DFT results

compound, case, theory, remark, result
freestanding (111)-oriented cubic Fm-3m HfO₂ thin film with a thickness of 5 cation layers, "bare slab, symmetry preserved", r2SCAN+rVV10, not checked against measurements; keeps its phase only while its symmetry is held; the k-mesh can miss a band edge, IP (average of both sides) 7.23 eV; electron affinity χ (two-surface average) 2.74 eV; computed bandgap (counting any surface states) 4.49 eV
"freestanding (100)-oriented ZrO₂ thin film 6 cation layers thick, cut from the ferroelectric orthorhombic Pca2_1 phase", "polar along c, each face carrying 1 × 2 F in place of 1 O per 26 Å²", r2SCAN+rVV10, the same calculation in HSE06 missed its lab check; the k-mesh can miss a band edge, ionization energy from the bulk VBM averaged over both surfaces 8.18 eV
"freestanding corundum-type Ga₂O₃ (α phase, R3̄c) nanosheet with (011̄2) faces and a thickness of 3 cation layers", "indexed with a = 5.0 Å, b = 5.0 Å, c = 13.4 Å, no adsorbates", r2SCAN+rVV10, not checked against measurements; the k-mesh can miss a band edge, ionization energy of the surface with the higher vacuum level 7.62 eV; ionisation potential referenced to the lower of the two faces' vacuum levels 6.23 eV; EEA on the high-vacuum-level side of the film 5.21 eV; electron affinity (EA) on the lower-vacuum-level side 3.82 eV; computed bandgap (counting any surface states) 2.41 eV
a free-standing (001) film of 6 cation layers cut from antipolar orthorhombic (Pbca) Hf0.5Zr0.5O2, "indexed on a 10.0 × 5.2 × 5.1 Å cell, Hf and Zr in alternate planes, at +1.5% biaxial strain, bare", r2SCAN+rVV10, the same calculation in HSE06 missed its lab check; the k-mesh can miss a band edge, ionization energy from the bulk VBM averaged over both surfaces 8.29 eV
"free-standing SnO₂(100) thin film (rutile, P42/mnm, 6 cation layers)", "both in-plane lattice parameters strained by -2%, bare faces", r2SCAN+rVV10, the same calculation in HSE06 missed its lab check; the k-mesh can miss a band edge, ionization energy from the bulk VBM averaged over both surfaces 8.51 eV
"freestanding (100)-oriented HfO₂ thin film 6 cation layers thick, cut from the ferroelectric orthorhombic Pca2_1 phase", "polar axis along c, 1×2 supercell, clean surfaces, 2 Al substituting for Hf in the outermost cation layer, 1 O vacancy, both per 51 Å² supercell", one-shot HSE06 on r2SCAN+rVV10 orbitals and geometries, not checked against measurements; the doped film is only metastable; the k-mesh can miss a band edge, ionization energy of the surface near the dopants 8.81 eV; ionisation potential of the surface furthest from the dopants 8.36 eV; electron affinity of the surface near the dopants 3.35 eV; far-side electron affinity 2.90 eV; computed bandgap (counting any surface states) 5.46 eV
3-cation-layer brookite TiO₂(001) slab in vacuum, "indexed with a = 9.2 Å, b = 5.4 Å, c = 5.1 Å, no adsorbates", one-shot HSE06 on r2SCAN+rVV10 orbitals and geometries, this method missed its lab check; it may have no barrier to the lower form; only metastable; the k-mesh can miss a band edge, ionization energy from the bulk VBM averaged over both surfaces 8.14 eV
"freestanding (2̄01)-oriented film of θ-phase Al₂O₃ (C2/m, 4 cation layers thick)", "indexed with a = 11.8 Å, b = 2.9 Å, c = 5.6 Å, no adsorbates", HSE06 on r2SCAN+rVV10 geometries, "not checked against measurements; the film left that phase as it relaxed, and what it became depends on the search; the k-mesh can miss a band edge", IP (average of both sides) 8.78 eV; electron affinity χ (two-surface average) 2.69 eV; computed bandgap (counting any surface states) 6.10 eV